{"compound": "bare W(110)", "system": "dicarbonyl(methylcyclopentadienyl)(nitrosyl)molybdenum adsorbed on a full inhibitor layer of bis(dimethylamino)dimethylsilane (bound by SiMe2(NMe2)2 → SiC4H12N* + C2H6N*; 1.3 per nm²), less one molecule per cell,, 1.48 nm² cell", "method": "r²SCAN+rVV10", "nearest-neighbour distance from the molecule's N to surface W [angstrom]": 2.06, "nearest-neighbour distance from the molecule's C to surface W [angstrom]": 2.10, "nearest-neighbour distance from the molecule's Mo to surface W [angstrom]": 2.69, "height of the precursor's Mo relative to the undisturbed layer's topmost non-H atom [angstrom]": -1.3, "q_Bader of the adsorbed molecule [e]": -2.51}
{"compound": "amorphous WO₃ with an OH density of 4.1 nm⁻², as a model of native W oxide", "system": "bis(dimethylamino)dimethylsilane adsorbed, 1.46 nm² cell", "method": "r²SCAN+rVV10", "remark": "one patch of a glass that a learned potential made", "nearest-neighbour distance from the molecule's N to surface W [angstrom]": 2.34, "largest Si-N bond stretch on adsorption [%]": 5, "q_Bader of the adsorbed molecule [e]": 0.31}